Computed values

Formula & Space group & System & Functional & Remark & Result \\
\hline
rutile SnO2 & P42/mnm & vanadium (V, which isn't a vacancy) on Sn's site, charge 0, spin 1/2, about D2h symmetry, nucleus: O with 1 V at 1.97 Å and 2 Sn at 2.08 Å, 1.97 Å from the atom with the most spin, mean of 4 alike & HSE06 & - & ¹⁷O Fermi contact term 5.39 MHz; axial component of the ¹⁷O hyperfine tensor, (A∥ − A_iso)/2 -2.30 MHz; quadrupolar coupling constant χ of oxygen-17 4.87 MHz; EFG asymmetry (V_xx − V_yy)/V_zz 0.24; ∫(ρ↑ − ρ↓) dV over the atom's Voronoi cell -0.001 electrons; PAW-sphere s spin population of the atom -0.001 electrons \\
gaseous W(C6H6) & - & name: (benzene)tungsten & binary-encounter-Bethe (BEB) theory on G0W0 levels//ωB97X-D3(BJ) & not checked against measurements; a ground state's spin is unsure & total electron ionization (EI) cross-section maximum 22.2 Å²; electron energy at which the ionization cross section peaks 64 eV \\
α-quartz SiO2 & P3221 & P on Si's site next to a vacancy of Si, net spin 2 μB at charge +1 and 1 μB at charge 0 & HSE06 & such energies were too low in their lab check & vertical photoluminescence energy for electron capture at charge +1 0.83 eV; E_abs for electron photoemission to the conduction band from q = 0 (vertical) 7.58 eV; E_em for hole capture at q = 0 (vertical, if radiative) 0.24 eV; vertical optical ionization energy, hole to the valence band, initial charge state +1 6.99 eV \\
CH3CH(CH3)OH(a) → CH3CH(CH3)O(a) + H(a) on Ru(0001) precovered with 1.3 2,3-dimethylbutadiene/nm² & - & 1.59 nm² cell, dmbd: 2,3-dimethylbutadiene & harmonic transition-state theory on optB88-vdW//rev-vdW-DF2 & the same calculation in rev-vdW-DF2 missed its lab check on clean surfaces' barriers; may be too fast, as any rise to the separated fragments isn't counted & decadic logarithm of the forward rate coefficient in s⁻¹ at 200 °C 10.2; decadic logarithm of the forward rate coefficient in s⁻¹ at 300 °C 10.7; decadic logarithm of the forward rate coefficient in s⁻¹ at 400 °C 11.0 \\
C adatom on Ir(100) & - & - & rev-vdW-DF2 & - & q_ads (Bader) -0.57 e; work function change upon adsorption at one adsorbate per 1.19 nm² 0.02 eV; upper end of the adsorbate's harmonic vibrational spectrum 477 cm⁻¹ \\
niobium disilicide & P6222 & vacancy-mediated Li diffusion, on Si's site, paired with a vacancy of Si & optB86b-vdW on r²SCAN geometries & not checked against measurements & vacancy–solute binding energy, positive for attraction 0.01 eV \\
H diffusing outward at the Mo(100) surface & - & the most weakly bound atom of an adsorbed layer of 10.1 H atoms/nm² (8 per cell), with the others left on the surface, from its most stable site 2.15 to 4.3 Å deep to that up to 2.15 Å deep & rev-vdW-DF2 & not checked against measurements & overall ΔE‡ (no ZPE correction) 0.22 eV; zero-point energy correction to the barrier -0.04 eV; frequency prefactor evaluated at 300 °C 1.1e+13 s⁻¹ \\
monoclinic zirconium dioxide & P21/c & O vacancy defect neighboring a Nb substitutional on Zr, charge +1, on the O site with 3 Zr at 2.05 to 2.16 Å & r²SCAN & such values missed their lab check & initial-state O 1s BE shift vs. pristine bulk (one atom, 3.3 Å from defect center) 0.17 eV; O 1s BE(defective) − BE(pristine), initial state only, 2-atom mean for the lower-valued of 2 kinds of site at 3.6 Å from the defect centre 0.18 eV; initial-state O 1s core-level binding energy shift relative to the pristine crystal for an atom 3.6 Å from the defect center (higher value of 2 inequivalent site types at that distance) 0.28 eV; initial-state O 1s BE shift vs. pristine bulk (one atom, 3.9 Å from defect center) 0.14 eV; initial-state O 1s BE shift vs. pristine bulk (one atom, 4.1 Å from defect center) 0.29 eV \\
nickel monosilicide & Pnma & V_Si–I complex, I next to 6 Ni and 3 Si & RPBE on rescaled r²SCAN geometries & not checked against measurements; the lowest interstitial has a host atom off its site, which may take a high barrier to reach; the small cell strains the interstitial, raising its energy & binding energy E_b between the vacancy and the I interstitial (zero-point vibrations omitted, positive if binding is favourable) 3.95 eV; energy released when the vacancy captures an interstitial I atom (positive if exothermic, with r²SCAN zero-point correction) 3.95 eV \\
divanadium nitride & P-31m & carbon trapped by the vanadium vacancy, C next to 6 V, host N displaced off the lattice sites, including the vacancy's formation, C taken from CH4 with release of H2, removed V referred to the pure element & r²SCAN+rVV10 on rescaled r²SCAN geometries & not checked against measurements; a site further from the vacancy may bind it more & solution energy without ZPE correction 3.99 eV; solution energy with zero-point vibrational energy (ZPVE) evaluated at the r2SCAN level 3.45 eV \\
interstitial Fe impurity in hydrogenated silicon carbonitride dielectric (amorphous SiCN:H, [H] = 39 at.%) & - & charge +3, Fermi level at mid-gap, mean over cells' lowest sites & DD-PBE0 on r²SCAN geometries & not checked against measurements; the glass is a bond-switching model; charge or spin leaves the guest in some cells; an electronic state is unsure; the glass settled further in some cells; this method may prefer other sites & solution energy referenced to the isolated Fe atom 3.04 eV \\
Mn on Si sites of the (101) twin boundary in the C54 polymorph of TiSi2 & - & 1.24 solute atoms per nm², with a the shortest axis and c the longest & r²SCAN + Landauer transport & this method missed its lab check on pure metals' clean boundaries; what a magnetic solute adds depends strongly on the functional; may not be converged & specific resistance for spin-up electrons 2.24 fΩ m²; RA_↓ 2.64 fΩ m² \\
a single Nb adatom at a close-packed step of fcc Co(100) & - & - & r²SCAN+rVV10 & this method missed its lab check on barriers; the adatom is metastable, as it's lower once it enters or rearranges the surface & upper-terrace diffusion barrier (hopping) 0.423 eV; step-edge diffusion barrier (hopping along the step's foot) 0.222 eV; step-edge crossing barrier for a downward hop, referenced to the adatom at the upper edge 0.851 eV; Ehrlich–Schwoebel barrier for hopping (step-descent saddle energy minus terrace saddle energy) 0.450 eV; push-out barrier for step descent, from the upper edge 0.446 eV; Ehrlich–Schwoebel barrier for exchange (step-descent saddle energy minus terrace saddle energy) 0.044 eV \\
outward migration of oxygen at the Al/Rh-terminated (110) surface of RhAl & - & 1.3 O atoms/nm², from its most stable site 2.15 to 4.3 Å deep to that up to 2.15 Å deep & RPBE + harmonic transition-state theory on rescaled rev-vdW-DF2 geometries and vibrations & not checked against measurements & lg(k/s⁻¹) at 200 °C 11.0; lg(k/s⁻¹) at 300 °C 11.4; lg(k/s⁻¹) at 400 °C 11.7 \\
IrAl & Pm-3m & He migration by the interstitial mechanism, under 1 bar of He, as if the solution stayed dilute and no compound formed & r²SCAN + harmonic transition-state theory & not checked against measurements; the real crystal is probably full of vacancies, unlike this ideal one & log10 permeability in atoms/(m·s) at 100 °C -76.2; log10 permeability in atoms/(m·s) at 400 °C -34.7; log10 permeability in atoms/(m·s) at 800 °C -15.4 \\
cubic diamond (carbon) & - & substitutional O impurity neighboring a substitutional Al impurity, charge -2, spin 1/2, about C1 symmetry, nucleus: C with 1 O at 1.29 Å and 3 C at 1.50 to 1.53 Å, 3.0 Å from the atom with the most spin & HSE06 & - & isotropic ¹³C hyperfine coupling constant 26.9 MHz; dipolar part of the ¹³C hyperfine interaction, (A∥ − A_iso)/2 4.49 MHz; ∫(ρ↑ − ρ↓) dV over the atom's Voronoi cell 0.029 electrons; PAW-sphere s spin population of the atom 0.004 electrons; N_p↑ − N_p↓ in the atom's PAW sphere 0.017 electrons \\
amorphous ternary oxide containing indium and gallium in a mole ratio of 1 to 1 & - & Ga atom (neighbours O at 1.83, 1.87, 1.87 and 2.29 Å; H at 1.73 Å; nearest metal Ga at 3.09 Å; 1.73 Å from the defect) at an O vacancy holding two H (charge +2; as one H on metal and a hydroxyl; the missing O was bonded to 3 Ga; nearest metals Ga at 1.9 Å, Ga at 2.0 Å, Ga at 2.4 Å, In at 3.3 Å and Ga at 3.3 Å) & r²SCAN ΔSCF & not checked against measurements; a learned potential made the glass; without the cell's charged background, about 0.2 eV higher per unit of positive charge & XPS chemical shift ΔE_b of the Ga 2p level relative to its mean in the defect-free film 0.66 eV \\
Pca2_1 Hf0.5Zr0.5O2 (010) slab in vacuum (6 cation layers) & - & polar axis c, Hf and Zr in alternate planes, 2×1 cell, bare, doped with 1 Sr for Hf and 1 O vacancy per 53 Å² cell, dopants in the second cation layer & LDA on r²SCAN+rVV10 geometries & the same calculation in r2SCAN+rVV10 missed its lab check; includes a lasting rearrangement of the host with the dopants in the middle; includes a rearrangement of a face with the dopants in the middle & segregation energy relative to the film midplane, with E_seg < 0 meaning segregation is favourable 0.282 eV per Sr \\
ordered In0.5Ga0.5As & - & recoil event initiated on the arsenic sublattice, CuAu-ordered zinc blende structure, bonded to 2 Ga and 2 In, 144-atom cell at 0 K, kicked along [1 -0.03 0.14], 47° from pointing at a bonded neighbour, on a line that passes 1.8 Å from the Ga atom 4.5 Å ahead, one trajectory after a recoil of 11.9 eV & r²SCAN & not checked against measurements & trajectory's peak potential energy above that of the defect-free crystal 9.40 eV \\
pristine GaAs(110) & - & etch step *GaBr + Br2(g) → *GaBr-Br + Br (on 1 As), where Br is shared with Ga (Br2 splitting its Br-Br bond; once the site has reacted with 1 Br2), 1.35 nm² cell & r²SCAN+rVV10 & the molecule first splits at other atoms; the saddle covers only a later part of the step & zero-point correction to the activation barrier (from the start of the path) -0.01 eV; zero-point correction to the barrier measured from the separated reactants 0.01 eV \\
amorphous ternary oxide containing gallium and zinc in a mole ratio of 2 to 1 & - & Zn atom (neighbours O at 1.91, 1.94, 1.98 and 2.15 Å; nearest metal Zn at 2.89 Å; 2.56 Å from the defect) at interstitial H (charge +1; as a hydroxyl; nearest metals Ga at 2.3 Å, Zn at 2.6 Å, Zn at 2.6 Å, Ga at 3.1 Å and Zn at 3.1 Å) & LAK on r²SCAN geometries & such values missed their lab check; a learned potential made the glass & zinc-67 quadrupolar coupling C_Q 29.9 MHz; electric-field-gradient (EFG) asymmetry η 0.29 \\
gas-phase conversion of InF3 to In(CH3S)F2 via protonolysis by CH3SH with release of HF & - & - & ωB97M-V//ωB97X-D3(BJ) & this method missed its lab check on activation energies; the saddle lies below the separated products & ΔH‡(298 K) relative to separated reactants on the singlet surface -65.1 kJ/mol \\
HfO2/Si(001) stack & - & O atom (bonded to 2 Hf at 1.94 to 1.96 Å with an angle of 136°; 2.5 Å from the defect's centre; 7.0 Å into the amorphous HfO2 from the other interface) at an O vacancy (charge +2; 6.6 Å into the amorphous HfO2 from the interface) in a stack & HSE06 & one small model of the interface & ground-state intrinsic atomic orbital (IAO) charge on the oxygen atom -0.73 e \\
Ga atom occupying an Cu site in amorphous Cu50Ta50 & - & mean over sites & r²SCAN & a learned potential made the glass & net Bader charge of Ga -0.49 e; V_Bader(Ga) 14.5 Å^3; m_Ga 0 μB; first-neighbour distance of the Ga atom 2.39 Å \\